{"compound": "c-HfO2 (111) slab in vacuum (Fm-3m, 4 cation layers)", "system": "pristine surface, fixed symmetry", "method": "r2SCAN+rVV10", "remark": "not checked against measurements; keeps its phase only while its symmetry is held", "mean bond length of O bound to 3 cations (at the surface) [Å]": 2.20, "mean Bader charge of O bound to 3 cations (at the surface) [e]": -1.35, "mean bond length of O bound to 4 cations (at the surface) [Å]": 2.17, "mean Bader charge of O bound to 4 cations (at the surface) [e]": -1.35}
{"compound": "free-standing ZrO2 slab (parent phase: polar orthorhombic Pca21, orientation: (011), cation layers: 8)", "system": "polar axis along c, 3 H2O adsorbed on each surface per 38 Å² cell", "method": "r2SCAN+rVV10", "remark": "not checked against measurements", "mean bond length of O bound to 3 cations (at the polarization's positive face) [Å]": 2.10, "mean Bader charge of O bound to 3 cations (at the polarization's positive face) [e]": -1.31, "mean bond length of OH bound to 1 cation (at the polarization's positive face) [Å]": 2.11, "mean Bader charge of OH bound to 1 cation (at the polarization's positive face) [e]": -0.70, "mean bond length of OH bound to 2 cations (at the polarization's positive face) [Å]": 2.20, "mean Bader charge of OH bound to 2 cations (at the polarization's positive face) [e]": -0.72}
{"compound": "free-standing (100) slab of tetragonal (P42/nmc) Hf0.5Zr0.5O2 with 8 cation layers", "system": "indexed with a = 3.6 Å, b = 3.6 Å, c = 5.2 Å, Hf and Zr on alternating planes, each surface with 3 × (2 F in place of one O) per 37 Å²", "method": "r2SCAN+rVV10", "remark": "not checked against measurements; it may have no barrier to the lower form; only metastable", "mean bond length of O bound to 3 cations (at the face with the lower vacuum level) [Å]": 2.08, "mean Bader charge of O bound to 3 cations (at the face with the lower vacuum level) [e]": -1.29}